Simulation summary

[RPBE//rev-vdW-DF2] dissociation of SiH2F* into SiH2* and F* on the Si-terminated HfSi(210) surface (lattice parameters b < c < a) (remark: not checked against measurements): Δ_rE for separately adsorbed species = -0.44 eV
[r2SCAN+rVV10//rev-vdW-DF2] the reaction Ir(chd)* + O* → Ir(cyclo[CH2CHCHCHCHCH])* + OH* on Ir(100), chd: 1,3-cyclohexadiene (remark: this method puts whole depositions too far uphill): Δ_rE for separately adsorbed species = -0.54 eV